1. MoCl4 adspecies on the Si termination of tetragonal MoSi2(112): detailed balance with unit sticking on optB88-vdW//rev-vdW-DF2 (remark: the same calculation in rev-vdW-DF2 missed its lab check on binding energies) log10 k_des(200 °C) in s⁻¹ -10.1, log10 k_des(300 °C) in s⁻¹ -5.3, log10 k_des(400 °C) in s⁻¹ -1.9
2. MoOI* on Mo(321): detailed balance with unit sticking on RPBE//rev-vdW-DF2 (remark: the same calculation in rev-vdW-DF2 missed its lab check on binding energies) log10 k_des(200 °C) in s⁻¹ -44.1, log10 k_des(300 °C) in s⁻¹ -33.2, log10 k_des(400 °C) in s⁻¹ -25.5